{"formula": "Mo diffusion along the (11-22)[1-100] symmetric tilt grain boundary in hcp Ru", "xc": "PBEsol", "remark": "the same calculation in r2SCAN missed its lab check", "energy of the substitutional Mo above the most stable state of Mo there [eV]": 0.00, "energy of the pair of substitutional Mo and a vacancy on Ru sites above the most stable state of Mo there [eV]": 2.42}